First-principles data

amorphous In-Ga mixed oxide with a molar In-to-Ga ratio of 1:5, O atom (bonded to 3 Ga at 1.86 to 2.08 Å), undefected host, quenched structure no. 5 / LAK on r2SCAN geometries (remark: such values missed their lab check; a learned potential made the glass) / nuclear quadrupole coupling constant C_Q of ¹⁷O 3.80 MHz
amorphous In-Zn oxide (In:Zn = 2:1), Zn atom (bonded to 3 O and 1 H; to 4 O without the defect; 1.82 Å from the defect) at interstitial H (charge -1; as H on metal; nearest metals In at 1.7 Å, Zn at 1.8 Å, In at 2.1 Å, In at 3.3 Å and In at 3.4 Å) / HSE06 on r2SCAN geometries (remark: such values missed their lab check; a learned potential made the glass; usually not the lowest form at this charge) / ⁶⁷Zn quadrupole coupling constant (C_Q) 52.6 MHz
H diffusion along the coincidence interface of Rh(111) with TiN(001), matched at 16:11 surface cells, rotated by 4.3°, TiN strained by 2.4% and -0.8% / RPBE (remark: the same calculation in r2SCAN missed its lab check; an idealized interface) / E_m(H_i) along [-101] 0.25 eV / E_m(H_i) along [1-21] 0.25 eV
H_Ni defect at a site 1.7 Å under the (100) surface of ferromagnetically ordered Ni, including vacancy formation, with H sitting at the side of the vacancy / RPBE on rescaled rev-vdW-DF2 geometries (remark: the same calculation in rev-vdW-DF2 missed its lab check on pure metals) / H-for-Ni substitution energy vs. ½ H2(g) and ferromagnetic bulk Ni 0.78 eV / segregation energy E_seg with respect to the same type of site at a depth of 5.2 Å (negative if this site is favoured) -0.58 eV
pristine Pt(111), ordered monolayer of the alkyne C12H5F17 (R-C≡CH → RCC* + ½ H2, R = 1H,1H,2H,2H-perfluorodecyl), 3 molecules/nm², 1 per cell / optB88-vdW on rev-vdW-DF2 geometries (remark: not checked against measurements; noisy by about 0.05 eV) / substrate work function before coating 5.99 eV
gas-phase ligand exchange Ti(CH3)2Cp2 + Si2H6 → TiH(CH3)Cp2 + CH3SiH2SiH3 / transition-state theory with Eckart tunneling on ωB97M-V//ωB97X-D3(BJ) (remark: not checked against measurements) / common logarithm of the high-pressure limiting rate coefficient in cm³ molecule⁻¹ s⁻¹ at 100 °C -34.2 / common logarithm of the high-pressure limiting rate coefficient in cm³ molecule⁻¹ s⁻¹ at 200 °C -30.3 / common logarithm of the high-pressure limiting rate coefficient in cm³ molecule⁻¹ s⁻¹ at 300 °C -27.8 / common logarithm of the high-pressure limiting rate coefficient in cm³ molecule⁻¹ s⁻¹ at 400 °C -25.9
added Na atom in a-Ta39Al14N47, initial guess: largest voids, structure relaxed, mean across sites / PBEsol on r2SCAN geometries (remark: not checked against measurements; a learned potential made the glass) / heat of solution relative to bulk Na 0.87 eV
titanium disilicide (space group Cmcm, No. 63), I at an interstitial site (I_i), kick-out configuration with I on the Si site, in equilibrium with 1 bar I2, provided no compound precipitates / RPBE on rescaled r2SCAN geometries (remark: not checked against measurements; the lowest interstitial has a host atom off its site, which may take a high barrier to reach; the small cell strains the interstitial, raising its energy) / log10 of the equilibrium concentration of dissolved I in atoms per host atom at 100 °C -120.4 / log10 of the equilibrium concentration of dissolved I in atoms per host atom at 400 °C -69.0 / log10 of the equilibrium concentration of dissolved I in atoms per host atom at 800 °C -45.1
monoclinic gallia, Ir at the Ga position (Ir_Ga), lowest-energy structure taken separately for each charge / DD-r2SCAN (remark: not checked against measurements) / (+1/+2) level relative to the valence band maximum 1.62 eV / ∂(ε(+2/+1) − E_VBM)/∂P -2 meV/GPa / linear pressure coefficient of E_CBM − ε(+2/+1) 47 meV/GPa
a bilayer of GaSe-type GaInTe2 (Te-Ga-In-Te from the bottom) in AbbA BaaB stacking, sites lettered from the bottom, anions in capitals / r2SCAN+rVV10 (remark: not checked against measurements) / electrostatic potential jump from the vacuum below to the vacuum above -235.1 mV / transferred electron density Δn (bottom layer → top layer) -0.36 ×10¹² cm⁻²
GaP(110), otherwise clean, reaction PH3(g) + CH3* → PH2* + CH4(g) (exchange with a surface group; the molecule's H atom bonds to the surface group's C atom, and the rest of the molecule stays on the surface) at a surface Ga atom, hydrogen attached to an adjacent phosphorus atom, in-plane cell area 1.25 nm² / r2SCAN+rVV10 / ZPE correction to the activation energy relative to the adsorbed state -0.09 eV / ΔZPE‡ relative to the separated reactants -0.01 eV / zero-point energy correction to the adsorption energy before reaction 0.08 eV / zero-point energy correction to the reaction energy (separated reactants to separated products) 0.07 eV
amorphous In-Ga-Zn oxide (In:Ga:Zn = 10:1:1), In atom (bonded to 5 O; 3.94 Å from the defect) at an O vacancy holding one H (charge +1; as H on metal; the missing O was bonded to 3 In and 1 Zn; nearest metals In at 2.2 Å, In at 2.3 Å, Zn at 2.7 Å, In at 2.7 Å and Zn at 3.6 Å) / r²SCAN (remark: such values missed their lab check, which had only other elements; a learned potential made the glass) / C_Q(¹¹⁵In) 180 MHz / quadrupolar asymmetry parameter η_Q 0.61
HF + GeF2(OH)(OSiH3) → SiH3(OH) + GeF3(OH) (in water), 1 M undissociated species in pure water, implicit solvent only / ωB97M-V/C-PCM//B3LYP-D4 (remark: checked against only a few measurements) / reaction Gibbs energy Δ_rG at 25 °C -4.9 kJ/mol
α-cristobalite SiO2(101) with 4.9 single silanols per nm², reaction O-H* + Ti(NEtMe)4 → O-Ti(NEtMe)3* + HNEtMe (first ligand exchange), 1.63 nm² cell / r2SCAN+rVV10 / d(Ti–O) of the new bond in the product 1.87 Å
MoSi2 (space group I4/mmm), Pd on Mo's site / RPBE on r2SCAN geometries (remark: not checked against measurements; may not be converged with the cell's size) / Pd impurity formation energy, referenced to bulk Pd and bulk Mo 2.05 eV
amorphous phase of As2Se3, reaction Se-Se + HCl → Se-Cl + H-Se of one molecule with one Se-Se bond, search over bonds of this kind, lowest result / rev-vdW-DF2 on r2SCAN+rVV10 geometries (remark: the same calculation in r2SCAN+rVV10 missed its lab check on reaction energies; a learned potential made the glass; includes a settling of the glass itself) / E(product) − E(empty glass) − E(free molecule) 0.07 eV
tetragonal P42/nmc HfO2 with La and P substituting 9.38% and 9.38% of the cations, respectively, no applied stress, one SQS realization with cell contents Hf26La3P3O64 / PBEsol (remark: the same calculation in r2SCAN+rVV10 missed its lab check; the tetragonal cell is distorted, and is tetragonal only on average) / energy relative to the m-phase -88.7 meV per formula unit
diamond cubic Si (space group Fd-3m), S on Si's site next to Te on Si's site, in its lowest form at each charge / HSE06 (remark: a charge isn't stable at this strain) / E_v-referenced +1/0 charge-state transition energy at +2% biaxial strain in the (001) plane, most favourable orientation 0.849 eV / CTL (+1/0) from the valence band edge at +1% strain, [110] uniaxial loading, most favourable orientation 1.053 eV
gaseous CHClBrI, name: bromochloroiodomethane / G0W0@ωB97X-D3(BJ)//ωB97X-D3(BJ) / binding energy of occupied level 1, counted from the highest, with levels of like energy grouped 9.9 eV / binding energy of occupied level 2, counted from the highest, with levels of like energy grouped 10.2 eV / binding energy of occupied level 3, counted from the highest, with levels of like energy grouped 11.0 eV / binding energy of occupied level 4, counted from the highest, with levels of like energy grouped 11.9 eV / binding energy of occupied level 5, counted from the highest, with levels of like energy grouped 12.1 eV / binding energy of occupied level 6, counted from the highest, with levels of like energy grouped 14.6 eV
non-crystalline InGaZnO4 formed by cooling at 3 kelvin per picosecond, O atom (neighbours Zn at 1.98 Å (which has 4 O), In at 2.08 Å (5 O), In at 2.13 Å (5 O), In at 2.54 Å (4 O); 3.09 Å from the defect) at an O vacancy (charge 0; the missing O was bonded to 3 In; nearest metals In at 1.9 Å, In at 2.0 Å, In at 2.1 Å, Zn at 2.9 Å and Ga at 3.4 Å) / r2SCAN with half a core hole (remark: such values missed their lab check; a learned potential made the glass) / O K-edge absorption onset shift relative to the same atom without the defect -0.84 eV / O K-edge XAS centroid shift vs. the same atom in the defect-free structure -0.08 eV
surface reaction C2H5* → CH3CH* + H* over η2-CuAl(001) (Al/Cu termination, b < c < a setting) / harmonic transition-state theory on rev-vdW-DF2 (remark: this method missed its lab check on barriers) / log10 k_fwd (s⁻¹) at 200 °C -4.1 / log10 k_fwd (s⁻¹) at 300 °C -1.2 / log10 k_fwd (s⁻¹) at 400 °C 0.8 / log10(k_rev/s⁻¹) at 300 °C, per site at unit coverages 3.0
bare Ru(0001) surface, band of the symmetric Ru-C stretch of CH2 bonded to C and three Ru (mixed with the skeletal bend at Ru bonded to C and 9 Ru; one mode per cell) at the reacting site after the step ZnEt2 → ZnEt* + Et*, supercell cross-section 1.0 nm² / rev-vdW-DF2 (remark: the product may have lower forms) / average interatomic distance in the bonds that stretch 2.210 Å
reaction AlI3* → AlI2* + I* on Al-terminated θ-CuAl2(001) precovered with 2.2 Me-amd per nm², 1.83 nm² cell, Me-amd: N,N'-dimethylacetamidinate / harmonic transition-state theory on optB88-vdW//rev-vdW-DF2 (remark: the same calculation in rev-vdW-DF2 missed its lab check on clean surfaces' barriers; the layer rearranges into a higher form than its reference, and a lower one may exist; the layer has a lower arrangement that the search missed; may be too fast, as any rise to the separated fragments isn't counted) / log10 k_fwd (s⁻¹) at 200 °C 7.8 / log10 k_fwd (s⁻¹) at 300 °C 8.7 / log10 k_fwd (s⁻¹) at 400 °C 9.3
shorted FeCAP made of (001)-oriented Pca21 Hf0.5Zr0.5O2 and (111)-oriented, nitrogen-terminated TiN electrodes, single-domain ordered alloy with 8 cation layers, abrupt contacts to rock-salt TiN strained to the film's lattice, zero of polarization at cubic fluorite, polarized toward the top contact, where 1/2 H is added per outermost cation / PBEsol on r2SCAN+rVV10 geometries (remark: the same calculation in HSE06 missed its lab check; an electrode reconstructed) / n-type SBH (polarization away from the interface) 2.34 eV / Φ_n (P pointing toward the interface) 3.58 eV / hole injection barrier at the electrode from which the polarization points away 1.73 eV / Φ_p (P pointing toward the interface) 0.50 eV